Relaxed structures from a DFT study of Ru at the coincidence interface of W(001) with TiN(001)

They can include metastable forms and reference structures, such as a clean host or a free molecule. Learned potentials proposed many of the starting structures, and made any amorphous part.

A periodic cell (1 Ru and 127 W atoms), relaxed in r2SCAN:
128
Lattice="12.676 0 0 0 12.676 0 0 0 12.676" pbc="T T T"
Ru 0 0 0
W 3.144 0.001 -0.001
W 6.338 0 0
W 9.531 0 0
W 0 3.147 0
W 3.165 3.165 0
W 6.338 3.168 0
W 9.511 3.165 -0.001
W 0 6.338 0
W 3.168 6.338 0
W 6.338 6.338 0
W 9.508 6.338 0
W -0.001 9.53 0
W 3.164 9.512 0
W 6.338 9.508 0
W 9.51 9.511 -0.001
W 1.59 1.59 1.59
W 4.752 1.584 1.583
W 7.923 1.584 1.583
W 11.085 1.591 1.59
W 1.583 4.753 1.583
W 4.753 4.754 1.583
W 7.922 4.754 1.583
W 11.092 4.753 1.583
W 1.583 7.924 1.583
W 4.753 7.923 1.583
W 7.922 7.923 1.583
W 11.092 7.924 1.583
W 1.59 11.086 1.589
W 4.752 11.093 1.583
W 7.923 11.093 1.583
W 11.085 11.085 1.59
W -0.001 0 3.144
W 3.165 0.001 3.164
W 6.338 0 3.168
W 9.511 0 3.164
W 0 3.165 3.165
W 3.169 3.17 3.169
W 6.338 3.169 3.168
W 9.506 3.17 3.169
W 0 6.338 3.168
W 3.168 6.338 3.168
W 6.338 6.338 3.169
W 9.507 6.338 3.168
W 0 9.511 3.165
W 3.17 9.507 3.17
W 6.338 9.508 3.169
W 9.506 9.507 3.169
W 1.584 1.584 4.752
W 4.754 1.584 4.753
W 7.922 1.584 4.753
W 11.092 1.584 4.752
W 1.583 4.754 4.753
W 4.753 4.753 4.752
W 7.923 4.753 4.753
W 11.092 4.754 4.753
W 1.583 7.923 4.753
W 4.752 7.924 4.752
W 7.923 7.923 4.753
W 11.092 7.923 4.753
W 1.584 11.093 4.752
W 4.753 11.093 4.753
W 7.922 11.093 4.753
W 11.092 11.093 4.752
W 0 0 6.338
W 3.168 0 6.338
W 6.338 0 6.338
W 9.508 0 6.337
W 0 3.168 6.338
W 3.168 3.169 6.338
W 6.338 3.169 6.337
W 9.507 3.169 6.337
W 0 6.338 6.338
W 3.169 6.338 6.337
W 6.338 6.338 6.338
W 9.506 6.339 6.338
W 0 9.508 6.338
W 3.169 9.508 6.338
W 6.338 9.508 6.338
W 9.507 9.508 6.338
W 1.584 1.584 7.923
W 4.753 1.584 7.922
W 7.922 1.584 7.922
W 11.092 1.584 7.923
W 1.583 4.754 7.922
W 4.753 4.753 7.922
W 7.923 4.753 7.923
W 11.093 4.754 7.922
W 1.583 7.923 7.922
W 4.752 7.924 7.922
W 7.922 7.924 7.923
W 11.092 7.923 7.922
W 1.584 11.093 7.923
W 4.753 11.093 7.922
W 7.922 11.093 7.922
W 11.092 11.093 7.923
W 0 0.001 9.531
W 3.164 0 9.511
W 6.338 0 9.507
W 9.511 0 9.51
W 0 3.166 9.51
W 3.169 3.17 9.506
W 6.338 3.169 9.506
W 9.506 3.17 9.505
W 0 6.339 9.507
W 3.168 6.338 9.507
W 6.338 6.338 9.506
W 9.507 6.339 9.507
W 0 9.512 9.51
W 3.169 9.507 9.506
W 6.338 9.508 9.507
W 9.506 9.507 9.506
W 1.59 1.591 11.085
W 4.752 1.584 11.092
W 7.923 1.584 11.091
W 11.086 1.591 11.085
W 1.583 4.753 11.092
W 4.753 4.754 11.092
W 7.922 4.754 11.092
W 11.092 4.753 11.092
W 1.583 7.924 11.092
W 4.753 7.923 11.092
W 7.922 7.923 11.092
W 11.092 7.924 11.091
W 1.59 11.086 11.085
W 4.752 11.093 11.092
W 7.923 11.093 11.092
W 11.085 11.087 11.085

A periodic cell (1 Ru and 128 W atoms), relaxed in r2SCAN:
129
Lattice="12.676 0 0 0 12.676 0 0 0 12.676" pbc="T T T"
W 6.417 0.001 -0.001
W 9.492 0.007 0.001
W 12.57 0.007 0.002
W 6.319 3.161 0
W 9.487 3.175 0
W 12.649 3.19 0
W 3.158 3.269 0
W 3.157 6.347 0
W 6.329 6.335 0
W 9.495 6.344 0.001
W 12.663 6.351 0
W 3.162 9.424 0
W 0.001 9.522 0
W 6.338 9.5 0
W 9.505 9.511 0.001
W 3.879 11.961 0.005
W 4.729 1.572 1.587
W 7.917 1.596 1.594
W 11.055 1.606 1.603
W 1.557 4.783 1.601
W 4.744 4.763 1.589
W 7.905 4.755 1.585
W 11.066 4.773 1.578
W 1.567 7.921 1.594
W 4.758 7.901 1.604
W 7.926 7.915 1.582
W 11.085 7.935 1.583
W 1.592 11.11 1.587
W 7.94 11.082 1.604
W 11.077 11.095 1.59
W 1.41 1.75 1.901
W 4.919 10.923 1.885
W 6.371 0.024 3.212
W 9.498 0.005 3.177
W 3.17 3.211 3.212
W 6.318 3.169 3.167
W 9.476 3.182 3.175
W 12.585 3.254 3.247
W 3.157 6.341 3.176
W 6.335 6.326 3.176
W 9.496 6.344 3.167
W 12.656 6.363 3.175
W 6.402 9.438 3.246
W 3.138 9.469 3.21
W 9.513 9.504 3.177
W 12.67 9.521 3.166
W 3.166 12.673 3.183
W 12.629 12.669 3.214
W 1.567 1.597 4.803
W 4.741 1.588 4.763
W 7.912 1.6 4.76
W 11.06 1.596 4.773
W 1.567 4.78 4.772
W 4.749 4.76 4.76
W 7.906 4.756 4.754
W 11.057 4.783 4.766
W 1.564 7.928 4.761
W 4.745 7.908 4.772
W 7.934 7.905 4.765
W 11.083 7.934 4.754
W 1.575 11.098 4.763
W 4.751 11.088 4.796
W 7.932 11.094 4.772
W 11.08 11.09 4.76
W 3.16 0.004 6.339
W 6.336 0.007 6.339
W 9.496 0.007 6.339
W 12.655 0.003 6.338
W 3.16 3.184 6.338
W 6.325 3.174 6.338
W 9.481 3.182 6.338
W 12.648 3.19 6.338
W 3.156 6.343 6.338
W 6.329 6.33 6.338
W 9.493 6.346 6.338
W 12.657 6.358 6.338
W 3.156 9.504 6.338
W 6.342 9.498 6.338
W 9.51 9.51 6.339
W 12.666 9.515 6.339
W 1.567 1.596 7.874
W 4.742 1.589 7.914
W 7.911 1.599 7.916
W 11.059 1.596 7.905
W 1.568 4.779 7.905
W 4.749 4.76 7.916
W 7.906 4.756 7.923
W 11.057 4.782 7.911
W 1.564 7.928 7.916
W 4.746 7.907 7.906
W 7.934 7.904 7.911
W 11.083 7.933 7.923
W 1.576 11.098 7.914
W 4.751 11.089 7.88
W 7.932 11.093 7.904
W 11.08 11.09 7.917
W 12.584 3.254 9.428
W 6.401 9.439 9.431
W 6.37 0.025 9.466
W 9.498 0.006 9.5
W 3.171 3.211 9.464
W 6.319 3.17 9.511
W 9.477 3.183 9.501
W 3.158 6.342 9.5
W 6.336 6.326 9.501
W 9.495 6.344 9.51
W 12.657 6.363 9.502
W 3.139 9.469 9.466
W 9.513 9.505 9.501
W 12.671 9.521 9.51
W 3.167 12.673 9.494
W 12.629 12.67 9.463
W 1.41 1.752 10.773
W 4.916 10.924 10.794
W 4.729 1.571 11.089
W 7.918 1.597 11.083
W 11.055 1.606 11.075
W 1.556 4.784 11.076
W 4.744 4.763 11.087
W 7.905 4.755 11.094
W 11.066 4.773 11.097
W 1.567 7.922 11.084
W 4.758 7.9 11.073
W 7.926 7.915 11.096
W 11.085 7.934 11.092
W 1.593 11.109 11.092
W 7.941 11.082 11.072
W 11.078 11.095 11.087
Ru 2.333 0.832 12.673

A periodic cell (36 N, 1 Ru, 36 Ti and 70 W atoms), relaxed in r2SCAN with the first 26 atoms held:
143
Lattice="6.3378 6.3378 0 -6.3378 6.3378 0 -0.3245 -0.1591 23.2528" pbc="T T T"
N -2.118 2.062 18.87
N -2.119 6.201 18.91
Ti 0.068 2.067 19.05
Ti -2.116 4.141 18.964
Ti 2.026 4.206 18.97
Ti -4.272 6.193 19.004
Ti 0.036 6.19 19.003
Ti 2.041 8.398 19.037
Ti 0.068 10.536 18.996
N -4.201 4.13 19.093
N -0.037 4.132 19.072
Ti 4.22 6.175 19.131
N -6.37 6.317 19.1
N 2.133 6.314 19.102
N -4.193 8.297 19.132
N -0.04 8.288 19.119
Ti -2.117 8.389 19.137
N -2.12 10.441 19.359
W -0.519 0.673 21.23
W -3.765 3.986 21.232
W -0.496 3.985 21.228
W 2.596 7.008 21.234
W -3.68 7.329 21.275
W -0.574 7.338 21.261
W 2.849 3.907 21.353
W -0.785 10.265 21.368
W -0.237 0.975 1.131
W -3.4 4.135 1.122
W -0.25 4.134 1.123
W -3.419 7.286 1.143
W -0.23 7.287 1.139
W 2.923 7.313 1.134
W 2.914 4.138 1.154
W -0.228 10.476 1.158
W 1.33 2.547 2.708
W -1.833 2.553 2.688
W -5.001 5.718 2.712
W -1.834 5.712 2.692
W 1.334 5.718 2.707
W 4.503 5.726 2.727
W -1.835 8.884 2.742
W 1.341 8.886 2.712
W -0.258 0.964 4.29
W -3.426 4.133 4.287
W -0.254 4.133 4.297
W 2.912 4.133 4.296
W -3.429 7.3 4.303
W -0.256 7.303 4.292
W 2.911 7.304 4.301
W -0.259 10.472 4.299
W -1.848 2.55 5.865
W 1.324 2.547 5.878
W -5.024 5.716 5.892
W -1.848 5.717 5.864
W 1.324 5.719 5.877
W 4.483 5.719 5.899
W -1.855 8.886 5.904
W 1.314 8.888 5.892
W -0.275 0.969 7.449
W -3.444 4.133 7.433
W 2.894 4.133 7.448
W -0.274 7.297 7.449
W -0.288 10.469 7.446
W -0.263 4.134 7.468
W -3.442 7.289 7.477
W 2.896 7.316 7.478
W -1.828 2.575 9.015
W -1.831 5.692 9.014
W 1.299 2.555 9.08
W -5.072 5.698 9.076
W 1.299 5.711 9.079
W 4.456 5.734 9.093
W -1.882 8.868 9.095
W 1.266 8.906 9.076
Ru -3.289 4.132 10.39
W 2.802 4.133 10.542
W -0.291 10.47 10.541
W -0.336 1.153 10.555
W -3.486 7.12 10.576
W -0.336 7.11 10.555
W 2.854 7.483 10.575
N -0.024 1.97 12.565
N -2.118 4.133 12.581
Ti -0.013 4.134 12.578
N 2.169 4.131 12.611
N -0.023 6.296 12.567
N 2.183 8.291 12.649
Ti -2.08 2.098 12.666
Ti -4.224 4.133 12.711
Ti -2.08 6.171 12.669
Ti 2.06 6.176 12.695
N -4.155 6.315 12.651
Ti -4.279 8.426 12.693
N 0.021 10.47 12.683
Ti -6.262 6.174 12.781
N 4.264 6.199 12.842
Ti 0.079 8.428 12.776
Ti -2.05 10.469 12.815
N -2.073 8.402 12.852
Ti -0.003 2.017 14.728
N 0.01 4.133 14.698
Ti -0.004 6.25 14.739
N -2.097 2.035 14.78
N -4.205 4.134 14.784
Ti -2.108 4.132 14.772
Ti 2.124 4.133 14.796
N -2.098 6.23 14.785
N 2.114 6.24 14.817
N -6.321 6.253 14.843
Ti -4.177 6.275 14.781
Ti 4.22 6.285 14.783
Ti -2.117 8.322 14.79
Ti 2.159 8.329 14.773
N -4.225 8.365 14.821
N 0.017 8.354 14.844
N -2.101 10.471 14.878
Ti 0.018 10.469 14.855
N 0.015 2.026 16.907
Ti -4.211 4.12 16.904
N -2.105 4.133 16.881
Ti -0.006 4.12 16.875
N 2.117 4.133 16.916
N 0.005 6.243 16.895
N -4.221 6.25 16.91
N 2.108 8.358 16.919
N 0.002 10.47 16.948
Ti -2.1 1.98 16.963
N 4.229 6.227 16.972
Ti -6.359 6.28 16.96
Ti -2.106 6.301 16.953
Ti 2.139 6.271 16.961
Ti -0.031 8.346 16.976
Ti -4.195 8.358 16.983
N -2.111 8.377 16.983
Ti -2.112 10.46 17.012
W -2.141 2.384 22.724
W -2.139 5.563 22.728
W 1.01 2.393 22.767
W -5.298 5.55 22.757
W 1.016 5.552 22.752
W 4.193 5.589 22.843
W 1.045 8.734 22.77
W -2.141 8.703 22.906

A periodic cell (36 N, 1 Ru, 36 Ti and 70 W atoms), relaxed in r2SCAN with the first 26 atoms held:
143
Lattice="6.3378 6.3378 0 -6.3378 6.3378 0 -0.3245 -0.1591 23.2528" pbc="T T T"
N -2.118 2.062 18.87
N -2.119 6.201 18.91
Ti 0.068 2.067 19.05
Ti -2.116 4.141 18.964
Ti 2.026 4.206 18.97
Ti -4.272 6.193 19.004
Ti 0.036 6.19 19.003
Ti 2.041 8.398 19.037
Ti 0.068 10.536 18.996
N -4.201 4.13 19.093
N -0.037 4.132 19.072
Ti 4.22 6.175 19.131
N -6.37 6.317 19.1
N 2.133 6.314 19.102
N -4.193 8.297 19.132
N -0.04 8.288 19.119
Ti -2.117 8.389 19.137
N -2.12 10.441 19.359
W -0.519 0.673 21.23
W -3.765 3.986 21.232
W -0.496 3.985 21.228
W 2.596 7.008 21.234
W -3.68 7.329 21.275
W -0.574 7.338 21.261
W 2.849 3.907 21.353
W -0.785 10.265 21.368
W -0.2 1.013 1.131
W -3.361 4.175 1.121
W -0.212 4.174 1.125
W -3.381 7.325 1.147
W -0.191 7.327 1.14
W 2.963 7.354 1.134
W 2.953 4.178 1.157
W -0.188 10.518 1.157
W -1.778 2.61 2.691
W 1.385 2.604 2.709
W -4.944 5.776 2.714
W -1.778 5.769 2.694
W 1.39 5.776 2.707
W 4.561 5.785 2.728
W -1.777 8.943 2.744
W 1.399 8.945 2.712
W -0.184 1.039 4.291
W -3.353 4.21 4.289
W -0.183 4.206 4.299
W 2.987 4.21 4.299
W -3.353 7.377 4.306
W -0.181 7.379 4.295
W 2.985 7.381 4.302
W -0.182 10.549 4.3
W -1.758 2.639 5.874
W 1.413 2.638 5.879
W -4.927 5.815 5.896
W -1.756 5.811 5.866
W 1.411 5.81 5.872
W 4.577 5.815 5.9
W -1.755 8.985 5.906
W 1.409 8.984 5.894
W -0.164 1.074 7.448
W -3.327 4.246 7.448
W -0.161 7.417 7.444
W -0.165 10.594 7.448
W -0.16 4.237 7.469
W 3 4.245 7.452
W -3.322 7.412 7.482
W 2.99 7.413 7.48
W -1.708 5.815 9.011
W 1.402 5.813 9.039
W -1.732 2.683 9.063
W 1.424 2.68 9.08
W -4.893 5.859 9.092
W 4.583 5.865 9.091
W -1.717 9.047 9.089
W 1.409 9.059 9.079
Ru -0.149 7.263 10.425
W -0.157 1.212 10.544
W -0.142 10.633 10.539
W -3.085 4.328 10.55
W 2.857 4.313 10.552
W -3.166 7.438 10.581
W 2.872 7.512 10.575
N -2.204 4.105 12.544
N -0.054 1.918 12.58
Ti -0.038 4.11 12.578
N 2.12 4.1 12.595
N -0.043 6.215 12.578
Ti -2.103 2.029 12.668
Ti -2.079 6.161 12.666
Ti 2.007 6.152 12.686
N 2.128 8.239 12.655
N -2.215 8.254 12.669
Ti -0.019 8.318 12.72
Ti -4.343 8.37 12.707
N -0.045 10.404 12.687
Ti -6.363 6.128 12.827
N -4.281 6.198 12.781
Ti -2.091 10.375 12.776
Ti 1.995 10.371 12.79
N 4.232 6.16 12.852
Ti -0.036 1.986 14.749
Ti -2.146 4.102 14.722
N -0.027 4.096 14.697
N -2.137 1.993 14.779
N -4.251 4.088 14.827
Ti 2.095 4.103 14.775
Ti -4.206 6.227 14.789
N -2.127 6.199 14.776
Ti -0.028 6.211 14.783
N 2.074 6.201 14.818
Ti 4.161 6.227 14.791
N -4.26 8.331 14.82
Ti -2.171 8.285 14.773
N -0.032 8.307 14.804
Ti 2.117 8.284 14.779
N -6.366 6.211 14.864
N -2.146 10.422 14.859
Ti -0.044 10.414 14.858
N -0.004 2.007 16.912
Ti -4.226 4.099 16.913
N -2.124 4.116 16.873
Ti -0.028 4.101 16.875
N 2.095 4.114 16.909
N -4.244 6.23 16.927
N -0.015 6.224 16.899
Ti -2.126 6.279 16.946
N 2.086 8.336 16.921
N -0.022 10.446 16.95
Ti -2.118 1.968 16.962
N 4.211 6.208 16.975
Ti -6.383 6.26 16.962
Ti 2.125 6.252 16.969
Ti -4.212 8.339 16.976
Ti -0.054 8.326 16.96
N -2.129 8.353 16.959
Ti -2.135 10.435 17.015
W -2.12 2.404 22.726
W -2.118 5.585 22.73
W 1.031 2.415 22.768
W -5.275 5.575 22.758
W 1.035 5.572 22.754
W 4.214 5.609 22.84
W 1.063 8.754 22.768
W -2.121 8.723 22.908

A periodic cell (36 N, 1 Ru, 36 Ti and 70 W atoms), relaxed in r2SCAN with the first 26 atoms held:
143
Lattice="6.3378 6.3378 0 -6.3378 6.3378 0 -0.3245 -0.1591 23.2528" pbc="T T T"
N -2.118 2.062 18.87
N -2.119 6.201 18.91
Ti 0.068 2.067 19.05
Ti -2.116 4.141 18.964
Ti 2.026 4.206 18.97
Ti -4.272 6.193 19.004
Ti 0.036 6.19 19.003
Ti 2.041 8.398 19.037
Ti 0.068 10.536 18.996
N -4.201 4.13 19.093
N -0.037 4.132 19.072
Ti 4.22 6.175 19.131
N -6.37 6.317 19.1
N 2.133 6.314 19.102
N -4.193 8.297 19.132
N -0.04 8.288 19.119
Ti -2.117 8.389 19.137
N -2.12 10.441 19.359
W -0.519 0.673 21.23
W -3.765 3.986 21.232
W -0.496 3.985 21.228
W 2.596 7.008 21.234
W -3.68 7.329 21.275
W -0.574 7.338 21.261
W 2.849 3.907 21.353
W -0.785 10.265 21.368
W -0.197 0.934 1.133
W -3.361 4.094 1.122
W -0.212 4.094 1.125
W -3.378 7.246 1.144
W -0.193 7.248 1.137
W 2.961 7.275 1.137
W 2.953 4.098 1.158
W -0.187 10.435 1.158
W -1.777 2.497 2.69
W 1.386 2.491 2.709
W -4.942 5.659 2.713
W -1.778 5.656 2.695
W 1.389 5.662 2.708
W 4.561 5.668 2.729
W -1.777 8.825 2.744
W 1.398 8.828 2.713
W -0.182 0.889 4.293
W -3.352 4.057 4.29
W -0.183 4.062 4.298
W 2.988 4.057 4.299
W -3.353 7.224 4.304
W -0.182 7.228 4.293
W 2.987 7.228 4.303
W -0.181 10.394 4.3
W -1.755 2.456 5.866
W 1.412 2.456 5.873
W -4.928 5.62 5.895
W -1.758 5.629 5.873
W 1.414 5.63 5.878
W 4.583 5.62 5.902
W -1.76 8.79 5.905
W 1.412 8.788 5.896
W -0.16 0.851 7.444
W -3.328 4.021 7.448
W -0.163 7.191 7.449
W -0.165 10.346 7.448
W -0.16 4.031 7.468
W 3.001 4.023 7.452
W -3.347 7.192 7.479
W 3.017 7.193 7.481
W -1.704 2.453 9.012
W 1.404 2.452 9.038
W -4.927 5.548 9.08
W -1.732 5.585 9.063
W 1.425 5.587 9.08
W 4.623 5.557 9.087
W -1.754 8.74 9.093
W 1.447 8.745 9.093
Ru -0.147 1.005 10.427
W -0.161 7.055 10.545
W -0.139 10.308 10.54
W -3.085 3.937 10.551
W 2.857 3.953 10.55
W -3.465 7.092 10.577
W 3.178 7.162 10.577
N -2.207 4.16 12.545
N -0.043 2.052 12.574
Ti -0.038 4.157 12.581
N 2.119 4.165 12.595
N -0.056 6.349 12.582
Ti -2.078 2.105 12.659
Ti 2.005 2.114 12.683
Ti -2.106 6.237 12.673
Ti 1.993 6.234 12.706
Ti -6.36 6.286 12.728
N -4.21 6.366 12.658
N 4.12 6.352 12.662
N -0.047 10.537 12.688
Ti -4.345 4.234 12.79
N 2.049 8.414 12.789
Ti -0.027 8.476 12.826
Ti -2.094 10.57 12.774
N -2.108 8.444 12.86
Ti -2.147 4.164 14.722
N -0.029 4.172 14.696
N -2.128 2.066 14.772
Ti -0.029 2.055 14.772
N -4.252 4.181 14.827
Ti 2.093 4.165 14.775
N -6.37 6.3 14.804
Ti -4.222 6.325 14.788
N -2.138 6.274 14.786
Ti -0.04 6.282 14.76
N 2.078 6.277 14.816
Ti 4.166 6.321 14.765
N -4.266 8.406 14.823
Ti -2.18 8.384 14.797
Ti 2.132 8.376 14.785
N -0.031 8.397 14.866
N -2.148 10.521 14.859
Ti -0.047 10.528 14.858
N -0.006 2.047 16.911
Ti -4.227 4.143 16.913
Ti -0.03 4.139 16.871
N -2.125 4.152 16.873
N 2.094 4.153 16.91
Ti -6.386 6.299 16.942
N -4.244 6.273 16.913
N -0.015 6.264 16.9
N 4.208 6.253 16.947
N 2.083 8.378 16.937
Ti -2.122 2.003 16.958
Ti -2.124 6.312 16.951
Ti 2.122 6.291 16.957
Ti -4.21 8.377 16.993
N -2.129 8.396 16.986
Ti -0.054 8.367 16.978
Ti -2.135 10.487 17.018
N -0.023 10.496 16.95
W -2.12 2.363 22.725
W -2.117 5.543 22.728
W 1.029 2.372 22.77
W -5.279 5.532 22.754
W 1.04 5.528 22.752
W 4.214 5.57 22.847
W 1.066 8.712 22.77
W -2.121 8.684 22.904

A periodic cell (36 N, 1 Ru, 36 Ti and 70 W atoms), relaxed in r2SCAN with the first 26 atoms held:
143
Lattice="6.3378 6.3378 0 -6.3378 6.3378 0 -0.3245 -0.1591 23.2528" pbc="T T T"
N -2.118 2.062 18.87
N -2.119 6.201 18.91
Ti 0.068 2.067 19.05
Ti -2.116 4.141 18.964
Ti 2.026 4.206 18.97
Ti -4.272 6.193 19.004
Ti 0.036 6.19 19.003
Ti 2.041 8.398 19.037
Ti 0.068 10.536 18.996
N -4.201 4.13 19.093
N -0.037 4.132 19.072
Ti 4.22 6.175 19.131
N -6.37 6.317 19.1
N 2.133 6.314 19.102
N -4.193 8.297 19.132
N -0.04 8.288 19.119
Ti -2.117 8.389 19.137
N -2.12 10.441 19.359
W -0.519 0.673 21.23
W -3.765 3.986 21.232
W -0.496 3.985 21.228
W 2.596 7.008 21.234
W -3.68 7.329 21.275
W -0.574 7.338 21.261
W 2.849 3.907 21.353
W -0.785 10.265 21.368
W -0.206 0.987 1.129
W -3.369 4.148 1.118
W -0.22 4.148 1.12
W -3.388 7.299 1.14
W -0.199 7.301 1.135
W 2.955 7.328 1.131
W 2.945 4.152 1.152
W -0.196 10.49 1.154
W -1.789 2.573 2.684
W 1.374 2.567 2.703
W -4.955 5.737 2.709
W -1.789 5.731 2.687
W 1.379 5.739 2.701
W 4.55 5.746 2.723
W -1.788 8.904 2.739
W 1.387 8.907 2.706
W -0.2 0.989 4.284
W -3.367 4.158 4.281
W -0.197 4.158 4.288
W 2.973 4.161 4.29
W -3.368 7.326 4.297
W -0.195 7.329 4.285
W 2.971 7.331 4.295
W -0.197 10.497 4.294
W -1.777 2.577 5.859
W 1.396 2.578 5.869
W -4.948 5.751 5.89
W -1.777 5.751 5.854
W 1.397 5.752 5.863
W 4.559 5.751 5.896
W -1.778 8.921 5.898
W 1.391 8.919 5.884
W -0.181 1 7.44
W -3.355 4.173 7.435
W -0.179 4.166 7.446
W 2.983 4.166 7.44
W -0.187 7.341 7.436
W -0.191 10.511 7.445
W -3.358 7.34 7.455
W 2.98 7.343 7.469
W -1.746 2.608 9.03
W 1.374 2.622 9.042
W -1.724 5.724 8.984
W 1.39 5.746 9.041
W -4.925 5.763 9.092
W 4.567 5.769 9.087
W -1.771 8.919 9.091
W 1.384 8.952 9.077
Ru -3.321 7.323 10.44
W -0.18 1.165 10.536
W -3.09 4.224 10.529
W 2.859 4.181 10.535
W -0.221 7.118 10.537
W -0.175 10.518 10.534
W 2.92 7.451 10.565
Ti -0.035 4.127 12.52
N -2.204 4.154 12.522
N -0.075 6.288 12.54
N -0.02 1.949 12.552
N 2.135 4.1 12.579
Ti -2.182 6.26 12.584
Ti -4.244 8.332 12.554
Ti -2.099 2.064 12.651
Ti 2.023 6.174 12.675
N 2.14 8.281 12.678
N -0.033 10.456 12.705
Ti -4.328 4.12 12.814
Ti -6.341 6.159 12.835
N -4.295 6.209 12.849
N 4.218 6.207 12.825
Ti -0.004 8.411 12.801
Ti -2.081 10.447 12.82
N -2.106 8.393 12.883
Ti -0.012 2.017 14.728
Ti -2.135 4.127 14.707
N -0.021 4.126 14.659
Ti -0.033 6.237 14.721
N -2.119 2.028 14.772
N -4.239 4.117 14.835
Ti 2.09 4.109 14.778
N -2.124 6.223 14.756
N 2.077 6.221 14.808
Ti -4.204 6.271 14.837
Ti 4.162 6.281 14.791
Ti -2.165 8.317 14.831
Ti 2.138 8.307 14.78
N -4.256 8.358 14.796
N -6.364 6.243 14.869
N -0.015 8.34 14.851
N -2.138 10.463 14.881
Ti -0.028 10.452 14.88
N 0.001 2.027 16.904
Ti -4.213 4.11 16.914
N -2.117 4.132 16.869
Ti -0.026 4.118 16.866
N 2.096 4.126 16.908
N -4.239 6.246 16.941
N -0.011 6.236 16.89
N 2.092 8.35 16.924
Ti -2.112 1.983 16.96
N 4.213 6.224 16.972
Ti -6.386 6.282 16.962
Ti -2.116 6.289 16.961
Ti 2.123 6.265 16.959
Ti -0.048 8.333 16.974
Ti -4.209 8.355 17.002
N -2.125 8.371 16.99
Ti -2.134 10.459 17.015
N -0.016 10.464 16.96
W -2.124 2.391 22.723
W -2.122 5.57 22.725
W 1.026 2.401 22.765
W -5.28 5.56 22.755
W 1.033 5.558 22.75
W 4.21 5.597 22.84
W 1.061 8.741 22.767
W -2.126 8.71 22.904

A periodic cell (36 N, 1 Ru, 36 Ti and 70 W atoms), relaxed in r2SCAN with the first 26 atoms held:
143
Lattice="6.3378 6.3378 0 -6.3378 6.3378 0 -0.3245 -0.1591 23.2528" pbc="T T T"
N -2.118 2.062 18.87
N -2.119 6.201 18.91
Ti 0.068 2.067 19.05
Ti -2.116 4.141 18.964
Ti 2.026 4.206 18.97
Ti -4.272 6.193 19.004
Ti 0.036 6.19 19.003
Ti 2.041 8.398 19.037
Ti 0.068 10.536 18.996
N -4.201 4.13 19.093
N -0.037 4.132 19.072
Ti 4.22 6.175 19.131
N -6.37 6.317 19.1
N 2.133 6.314 19.102
N -4.193 8.297 19.132
N -0.04 8.288 19.119
Ti -2.117 8.389 19.137
N -2.12 10.441 19.359
W -0.519 0.673 21.23
W -3.765 3.986 21.232
W -0.496 3.985 21.228
W 2.596 7.008 21.234
W -3.68 7.329 21.275
W -0.574 7.338 21.261
W 2.849 3.907 21.353
W -0.785 10.265 21.368
W -0.205 0.96 1.129
W -3.369 4.121 1.118
W -0.22 4.12 1.12
W -3.387 7.272 1.14
W -0.199 7.274 1.135
W 2.954 7.3 1.131
W 2.946 4.124 1.153
W -0.195 10.461 1.155
W -1.788 2.534 2.683
W 1.376 2.527 2.702
W -4.954 5.697 2.707
W -1.789 5.693 2.688
W 1.378 5.699 2.702
W 4.55 5.706 2.723
W -1.787 8.863 2.738
W 1.387 8.867 2.708
W -0.196 0.938 4.283
W -3.366 4.108 4.281
W -0.197 4.109 4.288
W 2.973 4.105 4.29
W -3.368 7.273 4.297
W -0.197 7.277 4.286
W 2.972 7.278 4.295
W -0.196 10.445 4.294
W -1.776 2.515 5.856
W 1.398 2.514 5.863
W -4.946 5.684 5.886
W -1.777 5.689 5.859
W 1.397 5.689 5.868
W 4.561 5.683 5.893
W -1.777 8.854 5.9
W 1.392 8.852 5.889
W -0.186 0.925 7.436
W -3.354 4.093 7.436
W -0.178 4.101 7.446
W 2.984 4.1 7.441
W -0.18 7.265 7.44
W -0.19 10.427 7.445
W -3.357 7.261 7.469
W 2.982 7.264 7.456
W -1.72 2.543 8.986
W 1.39 2.52 9.041
W 1.375 5.644 9.041
W -1.747 5.659 9.029
W -4.953 5.652 9.078
W 4.569 5.684 9.089
W -1.771 8.833 9.09
W 1.416 8.839 9.093
Ru 3.02 7.278 10.437
W -0.218 1.144 10.534
W -3.09 4.041 10.53
W 2.858 4.085 10.535
W -0.178 7.1 10.537
W -0.174 10.42 10.534
W -3.418 7.152 10.564
N -0.075 1.977 12.536
N -2.204 4.11 12.523
Ti -0.034 4.138 12.518
Ti -2.18 2.006 12.582
N 2.135 4.164 12.579
N -0.022 6.317 12.554
Ti 2.091 6.27 12.556
Ti -2.1 6.201 12.656
N -4.198 6.324 12.68
Ti -4.315 8.428 12.672
N -0.034 10.484 12.705
Ti -4.329 4.146 12.815
Ti -6.343 6.19 12.807
N -2.12 8.396 12.834
Ti -0.005 8.442 12.833
Ti -2.082 10.494 12.819
N 4.23 6.209 12.873
N 2.038 8.398 12.85
Ti -0.03 2.028 14.71
Ti -2.135 4.138 14.706
N -0.022 4.141 14.66
Ti -0.014 6.25 14.74
N -2.124 2.041 14.752
N -4.239 4.151 14.835
Ti 2.091 4.157 14.777
N -2.12 6.238 14.777
N 2.083 6.247 14.791
N -6.354 6.267 14.85
Ti -4.2 6.3 14.79
Ti 4.173 6.292 14.823
Ti -2.178 8.327 14.798
Ti 2.135 8.332 14.831
N -4.263 8.384 14.812
N -0.028 8.364 14.87
N -2.138 10.478 14.882
Ti -0.031 10.487 14.881
N -0.001 2.035 16.903
Ti -4.215 4.129 16.914
N -2.117 4.136 16.869
Ti -0.026 4.122 16.867
N 2.095 4.139 16.907
N -0.009 6.244 16.891
N -4.236 6.258 16.916
Ti -2.116 6.297 16.947
N 2.088 8.363 16.95
Ti -2.11 1.993 16.971
N 4.214 6.234 16.979
Ti -6.377 6.293 16.958
Ti 2.124 6.274 16.983
Ti -0.055 8.345 16.978
Ti -4.211 8.366 16.981
N -2.127 8.38 16.983
Ti -2.134 10.463 17.016
N -0.016 10.477 16.96
W -2.124 2.376 22.723
W 1.035 5.543 22.75
W -2.121 5.557 22.725
W 1.026 2.386 22.766
W -5.282 5.544 22.754
W 4.209 5.583 22.841
W 1.062 8.726 22.767
W -2.124 8.696 22.903
